Computed values

ωB97M(2)//PBE0-D3(BJ) predicts that the gas-phase reaction Sb(OtBu)3 + NH3 → Sb(NH2)(OtBu)2 + tBuOH (remark: not checked against measurements; the barrier from the reactants' complex may be much higher) has a one-step barrier height in enthalpy at 298 K with respect to the free reactants of 58.6 kJ/mol.
RPBE//ωB97M-V predicts that the gas-phase reaction Ru(acac)3 → Ru(acac)2(CH3) + CH3C(O)CHCO (acac: acetylacetonate) (remark: the same calculation in ωB97M-V missed its lab check on main-group barriers; a bond opens before this saddle, over an unknown barrier) has a ΔH‡(298 K), single step of 207.9 kJ/mol.